First-principles data

At the DFT-PBEsol level, the (001) face of wolframite indium orthotantalate (5.2 Å slab) shows an electron affinity (EA) of 4.2 eV.
According to DFT-r2SCAN, the (010) face of orthorhombic cesium barium iodide CsBaI3 [Pnma] (10.5 Å slab) has an electron affinity (EA) of 1.9 eV.
According to DFT-PBEsol, the (010) face of orthorhombic SnSiO4 [Cmmm] (12.9 Å slab) has an electron affinity (EA) of 5.8 eV.
According to revPBE, the (110) surface of CuAlTe2 [I-42d] (4.3 Å film) has an electron affinity (EA) of 3.2 eV.
According to r2SCAN+rVV10, a 2D slab of monoclinic Ge2Sb4Se3Te5 [Cm] (2-layer) (remark: doubtful) has an electron affinity (EA) of 5.8 eV.
At the DFT-PBEsol level, a sheet of Sn3TeSe5 (remark: doubtful) shows an electron affinity (EA) of 5.2 eV.
According to DFT-r2SCAN, the (110) face of orthorhombic GeSiO4 [C2221] (15.2 Å slab) has an electron affinity (EA) of 3.9 eV.
At the DFT (LDA) level, the (11-20) surface of BeSnAs2 [R3m] (7.9 Å film) shows an electron affinity (EA) of 4.8 eV.